Within r²SCAN+rVV10, AlGeTe₃ in P3̄1m, #162 (remark: without LO-TO splitting) is found to have a highest phonon wavenumber at q = 0 (without LO–TO splitting) of 293 cm⁻¹. CuAt in F-43m was studied in r2SCAN meta-GGA, where its E_form equals -0.2 eV atom⁻¹. SrZn₂F₆ in P3̄1m, #162 (-2% [11̄00] uniaxial strain) was studied in HSE06 hybrid DFT, where its calculated band gap equals 7.1 eV. Within HSE06 hybrid DFT, PbSnSSe in P2/m, #10 ((010) plane strained biaxially by -0.8%) is found to have an average volume per atom of 27 A^3/atom. Within r2SCAN meta-GGA, In₃Ga₅P₂As₆ in R3m, #160 ((0001) plane strained biaxially by +1.6%) is found to have an ε_⊥ (normal to the (0001) plane) of -0.755 %. Within HSE06 hybrid DFT, SrPt₃Tl₂ in P6/mmm, #191 is found to have a lowest zone-center optical phonon frequency (negative if imaginary) of -55.54 cm⁻¹. In₄GaAl₃As₈ in P4̄m2, #115 was studied in r2SCAN meta-GGA, where its electron effective mass equals 0.07 mₑ. Ge₁₁C₅ in P3m1, #156 was studied in HISS, where its calculated band gap equals 0.0 eV. Hf₂MoN in Immm, #71 was studied in r2SCAN meta-GGA, where its average volume per atom equals 16 A^3/atom. Rb₂WOCl₅ in I4mm, #107 (+1.5% [001] uniaxial strain) was studied in HSE06 hybrid DFT, where its calculated band gap equals 0.0 eV. Within TASK, ScGa2N3 in Imm2 (remark: doubtful) is found to have a hole effective mass (harmonic mean over directions) of 1.840 mₑ. KMnSe2 in I-4m2 was studied in r2SCAN meta-GGA, where its E_form equals -1.0 eV atom⁻¹. TaNbCS₂ in C2/m, #12 was studied in rVV10, where its lowest zone-center optical phonon frequency (negative if imaginary) equals 95.16 cm⁻¹. rhombohedral BiAlO3 in R3c was studied in r2SCAN meta-GGA, where its incompressibility equals 139 GPa. BaCaPdO₄ in P2/m, #10 was studied in B3LYP+SOC, where its average volume per atom equals 17 A^3/atom. Within HSE06 hybrid DFT, Cu2InAlTe4 in I-4 is found to have a lattice parameter a of 6.160 Å, a c of 12.27 Å, a theoretical density of 5.558 g/cc, an average nearest-neighbor distance of 2.635 Å and an avg. distance from Cu to its 4 NNs of 2.612 Å. Within r2SCAN meta-GGA, Au2Al in C2/m is found to have a calculated band gap of 0.0 eV. Measurements on Au2Al (phase not stated) find a band gap of 0 eV (metallic, no gap). Within DSH, BaSrZrS₄ in P2₁/m, #11 (in the BaSrTiS₄ lattice) is found to have a calculated minimum direct band gap of 3.893 eV. Tl₃SeCl in C2/m, #12 (in the Tl₃SCl lattice) was studied in HSE06 hybrid DFT, where its calculated minimum direct band gap equals 1.326 eV. Sr₄ZnCd in Cmmm, #65 was studied in r2SCAN meta-GGA, where its E_form equals -0.2 eV atom⁻¹. SnTe2 in R-3m was studied in HSE12, where its calculated band gap equals 0.0 eV. Within HSE06+D3, alpha-O in C2/m, #12 is found to have a maximum local spin moment of 0.831 μ_B. AlB₂Sb₃ in P3m1, #156 was studied in HSE06 hybrid DFT, where its lowest zone-center optical phonon frequency (negative if imaginary) equals 57.04 cm⁻¹. CoFeB₂ in Amm2, #38 was studied in WC (remark: doubtful: it includes the strain energy of another functional's geometry), where its E_form equals -0.4 eV atom⁻¹. Within rVV10, AgC2N3 in Cmcm (remark: doubtful: it relaxed to a cell whose proportions differ from the given one's by over 8%) is found to have an electron effective mass of 0.42 mₑ. ZnHfS2O in Cc was studied in r2SCAN meta-GGA (remark: doubtful: the cell and its end members may not have kept one structure), where its enthalpy of mixing ΔH_mix from the R3c end members ZnHfO₃ and ZnHfS₃ equals 6.851 meV/atom. Within HSE06 hybrid DFT, LuH2S2Cl in P21/m is found to have a mean first-shell distance at the S site of 1.343 Å. Within HSE06 hybrid DFT, NaGaAs in C2/m (at 3 GPa) is found to have a maximum first-shell Na–neighbour separation r_max of 2.916 Å and a relative volume change of -6.944 %. Li₄HfS₄ in I4̄2m, #121 was studied in HSE12s, where its lowest zone-center optical phonon frequency (negative if imaginary) equals 120.9 cm⁻¹. Within DFT (PBEsol), MoPdNi₂Ge₂ in P4mm, #99 (remark: without LO-TO splitting) is found to have a highest phonon wavenumber at q = 0 (without LO–TO splitting) of 291 cm⁻¹. BeCdSi2Bi4 in I-4 was studied in DFT (PBEsol), where its electronic DOS in a window of about ±0.2 eV centered on the Fermi energy equals 0.055 states/eV per atom, its Voigt–Reuss–Hill shear modulus equals 21.41 GPa, its E_Hill equals 55.61 GPa, its elastic stiffness coefficient c11 equals 64.96 GPa, its elastic stiffness coefficient c12 equals 36.90 GPa and its elastic stiffness coefficient c13 equals 36.32 GPa. LaCoZnGa₂ in I4̄m2, #119 was studied in DFT (PBEsol), where its incompressibility equals 94 GPa.